Within RPBE//r2SCAN+rVV10, pentanenitrile adsorbed on clean molybdenum (110) surface (1.12 nm² cell) (remark: not checked against measurements) is found to have a molecular adsorption energy (negative if bound) of -1.99 eV. Within CCSD(T)//ωB97X-D3(BJ), dissociative ionization of gaseous Sn(CF3) by electron impact yielding Sn⁺ + CF3 + 2 e⁻ (remark: not checked against measurements) is found to have a thermochemical threshold energy at 0 K of 9.43 eV. An O atom (bonded to 1 Ga and 2 Zn; 3.50 Å from the defect) at an O vacancy holding one H (charge -1; as H on metal; the missing O was bonded to 1 Ga and 2 Zn; nearest metals Ga at 1.8 Å, Zn at 2.3 Å, Zn at 2.7 Å, In at 3.1 Å and Ga at 3.8 Å) in a-InGaZnO4 at a low density of 4.75 g/cm³ was studied in r2SCAN (remark: not checked against measurements; a learned potential made the glass; metals trap two of the electrons, and in HSE06 such forms are almost never as stable as charge +1; without the cell's charged background, about 0.2 eV higher per unit of positive charge; with the core hole its sign may differ), where its initial-state O 1s binding-energy shift (relative to its element's mean in the defect-free film) equals -0.35 eV and its initial-state O 1s binding-energy shift (relative to the same atom without the defect) equals 0.05 eV. Within ωB97X-D3(BJ), gaseous Hf(OMe) (name: methoxohafnium) is found to have a Hirshfeld charge on the Hf atom of 0.17 e, a Hirshfeld charge on the methoxo ligand of -0.17 e, a Hirshfeld spin population on the Hf atom of 1.00 and a Hirshfeld spin population on the methoxo ligand of 0.00. Ge in place of one Ir atom 0.3 Å below the Al/Ir-terminated IrAl(110) surface was studied in r2SCAN+rVV10 on rescaled rev-vdW-DF2 geometries (remark: the same calculation in rev-vdW-DF2 missed its lab check on pure metals), where its substitution energy (Ge taken from solid Ge, Ir returned to solid Ir) equals 1.07 eV and its segregation energy (from the like site 4.4 Å deep, negative if this site is favored) equals -2.58 eV. Within RPBE-D3//r2SCAN+rVV10, adsorption system of HfBr4 on hydroxylated HfO2(-111) (monoclinic phase), 2.3 terminal and 2.3 bridging OH nm^-2 (coverage 0.76 per nm², reacted: split into HfBr3 (on Hf and O) and Br (on Hf), 1 Br-Hf bond opened) (remark: not checked against measurements; other products may be lower) is found to have a reactive adsorption energy from the gas (negative if exothermic) of -2.42 eV. Within HSE06 ΔSCF on r2SCAN+rVV10 geometries, a Cl atom (in Cl3Hf; bonded to Hf) of the adsorbed product of the step O-H* + HfCl4 → O-HfCl3* + HCl on hydroxylated m-ZrO2(-111) at a bridging OH coverage of 4.5 nm⁻² (coverage 0.75 per nm²) (remark: not checked against measurements; the product may have lower forms) is found to have a core-level Cl 2p3/2 binding-energy shift (relative to Cl bonded to Hf in gaseous HfCl4) of -2.95 eV. Within r2SCAN, a Zn atom (bonded to 5 O at 1.94 to 2.15 Å) in amorphous Ga-Zn oxide (Ga:Zn = 1:2) (defect-free, quenched sample 2) (remark: such values missed their lab check; a learned potential made the glass) is found to have a quadrupole coupling C_Q of ⁶⁷Zn of -15.7 MHz and a field-gradient asymmetry η of 0.55.